Simulation summary

When a single Cu adatom on Cu(100) with Pb in a quarter of its top layer is calculated with transition-state theory on r²SCAN+rVV10 (remark: not checked against measurements; the adatom is metastable, as it's lower once it enters or rearranges the surface; the added element's arrangement is assumed; the prefactor is assumed, and may be tenfold off), the site-exchange rate per path with a top-layer atom, 25 °C is 9.1e+07 s⁻¹, the site-exchange rate per path with a top-layer atom, 100 °C is 7.7e+08 s⁻¹, the site-exchange rate per path with a top-layer atom, 250 °C is 8.7e+09 s⁻¹ and the site-exchange rate per path with a top-layer atom, 400 °C is 3.4e+10 s⁻¹.
When a single Ta adatom on Al(111) is calculated with transition-state theory on PBEsol (remark: the same calculation in r2SCAN+rVV10 missed its lab check on barriers; the search for paths was incomplete; a saddle lies slightly off the traced path; the prefactor is assumed, and may be tenfold off), the site-exchange rate per path with a top-layer atom, 25 °C is 8.7e+08 s⁻¹, the site-exchange rate per path with a top-layer atom, 100 °C is 6.5e+09 s⁻¹, the site-exchange rate per path with a top-layer atom, 250 °C is 6.9e+10 s⁻¹ and the site-exchange rate per path with a top-layer atom, 400 °C is 2.8e+11 s⁻¹.
We ran transition-state theory on r²SCAN+rVV10 with PBEsol's prefactor on a single adatom of W on the Ta(110) substrate capped with one pseudomorphic Ti layer (remark: not checked against measurements; the program warned about an electronic state; the added element's arrangement is assumed; the prefactor is assumed, and may be tenfold off) and found that its site-exchange rate per path with a top-layer atom, 25 °C is 0.031 s⁻¹, its site-exchange rate per path with a top-layer atom, 100 °C is 21 s⁻¹, its site-exchange rate per path with a top-layer atom, 250 °C is 35000 s⁻¹ and its site-exchange rate per path with a top-layer atom, 400 °C is 2.2e+06 s⁻¹.
We ran transition-state theory on RPBE with r²SCAN+rVV10's prefactor on an isolated Cu adatom on Mo(110) whose top layer contains Sb at a fraction of 1/4 (remark: not checked against measurements; the added element's arrangement is assumed; the prefactor is assumed, and may be tenfold off) and found that its site-exchange rate per path with a top-layer atom, 25 °C is 950 s⁻¹, its site-exchange rate per path with a top-layer atom, 100 °C is 77000 s⁻¹, its site-exchange rate per path with a top-layer atom, 250 °C is 1.2e+07 s⁻¹ and its site-exchange rate per path with a top-layer atom, 400 °C is 1.9e+08 s⁻¹.
When a single Ru adatom on a pseudomorphic Cu overlayer two atomic layers thick on Ru(0001) is calculated with transition-state theory on RPBE (remark: not checked against measurements; the adatom is metastable, as it's lower once it enters or rearranges the surface; the added element's arrangement is assumed; the prefactor is assumed, and may be tenfold off), the site-exchange rate per path with a top-layer atom, 25 °C is 6.7e+06 s⁻¹, the site-exchange rate per path with a top-layer atom, 100 °C is 1.3e+08 s⁻¹, the site-exchange rate per path with a top-layer atom, 250 °C is 4.3e+09 s⁻¹ and the site-exchange rate per path with a top-layer atom, 400 °C is 3.2e+10 s⁻¹.
We ran transition-state theory on r²SCAN+rVV10 on Ru on W(110)-supported pseudomorphic bilayer Ag (one adatom) (remark: not checked against measurements; a lower route may have been missed; the adatom is partly embedded, or the surface buckles under it; probably depends on the cell's size; the added element's arrangement is assumed; the prefactor is assumed, and may be tenfold off) and found that its site-exchange rate per path with a top-layer atom, 25 °C is 0.071 s⁻¹, its site-exchange rate per path with a top-layer atom, 100 °C is 38 s⁻¹, its site-exchange rate per path with a top-layer atom, 250 °C is 50000 s⁻¹ and its site-exchange rate per path with a top-layer atom, 400 °C is 2.7e+06 s⁻¹.
When a single Mo adatom on the Pd(100) surface is calculated with transition-state theory on r²SCAN+rVV10 with PBEsol's prefactor (remark: this method missed its lab check on barriers; the adatom is metastable, as it's lower once it enters or rearranges the surface; functionals disagree on its spin; the slab's magnetism may be an artefact; the prefactor is assumed, and may be tenfold off; only a scale, as the barrier is under 3 kT), the site-exchange rate per path with a top-layer atom, 400 °C is 2.9e+11 s⁻¹.
We ran transition-state theory on PBEsol with r²SCAN+rVV10's prefactor on a single Ru adatom on the Rh(100) surface (remark: the same calculation in r2SCAN+rVV10 missed its lab check on barriers; functionals disagree on its spin; the prefactor is assumed, and may be tenfold off) and found that its site-exchange rate per path with a top-layer atom, 25 °C is 9.6e-07 s⁻¹, its site-exchange rate per path with a top-layer atom, 100 °C is 0.0049 s⁻¹, its site-exchange rate per path with a top-layer atom, 250 °C is 82 s⁻¹ and its site-exchange rate per path with a top-layer atom, 400 °C is 18000 s⁻¹.